overlayer of Al₂O₃ on (001)-oriented GaAs terminated by arsenic atoms, Al atom (bonded to 5 O at 1.80 to 2.06 Å; 5.9 Å into the amorphous Al2O3 from the interface) in a stack
functional: HSE06 ΔSCF
remark: atoms' shifts narrowly missed their lab check; one small model of the interface; the frozen core made Al's shifts 12% off in test molecules
core-level shift (CLS) of Al 2p from its mean binding energy at interior sites of the amorphous Al₂O₃: 0.63 eV

a-Al₂O₃ with a surface OH coverage of 7.2 per nm², MoCl5 adsorbed on a full inhibitor layer of aniline (bound by aniline + OH* → C6H6N* + H2O; 4.5 per nm²), less one molecule per cell,, cell footprint 1.11 nm²
functional: transition-state theory on HSE06-D3(BJ)//r2SCAN+rVV10
remark: not checked against measurements; one patch of a glass that a learned potential made; the adsorbed precursor has a lower state, perhaps behind a barrier; the slab has a lower form; with estimated vibrations
kB T² d ln k_des/dT for molecular desorption at 400 °C: 0.60 eV
log10 k_des (k_des in s⁻¹) for desorption of the intact molecule at 250 °C: 10.7
log10 k_des (k_des in s⁻¹) for desorption of the intact molecule at 400 °C: 12.1
log10 k_des (k_des in s⁻¹) for desorption of the intact molecule at 550 °C: 12.9

hydrogen interstitial defect in a-Ga-Zn-O, Ga/Zn = 1/2, charge: +1, geometry: hydroxyl, O–Ga: 1.88 Å, O–Zn: 1.99 Å, H to next O: 1.73 Å
functional: r2SCAN
remark: a learned potential made the glass; this method's wavenumbers just missed their lab check
ν_O-H (harmonic): 3245 1/cm
O–H distance: 0.989 Å
Bader charge of H: 0.62 e

a (001) superlattice of anatase TiO2 and GeO2, 3 and 1 cation planes in turn, stress-free, space group P-4m2, the ideal anatase cell's axes a ≤ b, single domain at 0 K and fixed strain
functional: PBEsol
remark: the same calculation in r2SCAN+rVV10 missed its lab check
secant permittivity along the layer normal between ±1 MV/cm: 18.2
out-of-plane polarisation induced by a field of 1 MV/cm: 1.52 μC/cm2
stored energy density U at 1 MV/cm along the stacking direction: 0.77 J/cm³